According to PBEsol on HSE06 geometries, the aluminum–hydrogen complex (Al_Si–H_i) in HfSiO4 (space group I41/amd) (charge -1, spin 1/2, about C1 symmetry, nucleus: Hf with 8 O at 2.11 to 2.27 Å, 4.17 Å from the atom with the most spin) (remark: this charge is never the stable one) has a spin density integrated over the atom's Voronoi cell of 0.008 electrons.
According to DFT (r2SCAN), an O atom (bonded to 1 Ga and 3 Zn; 3.86 Å from the defect) at interstitial H (charge -1; as a hydroxyl; nearest metals Zn at 2.3 Å, Zn at 2.3 Å, Zn at 2.4 Å, Zn at 2.4 Å and Zn at 2.5 Å) in amorphous Ga-Zn oxide (Ga:Zn = 1:5) (remark: such values missed their lab check; a learned potential made the glass; it may ionize in a larger cell; metals trap two of the electrons, and in HSE06 such forms are almost never as stable as charge +1; includes a lasting rearrangement of the glass) has a ¹⁷O quadrupolar coupling constant C_Q of -2.84 MHz and an electric-field-gradient (EFG) asymmetry η of 0.34.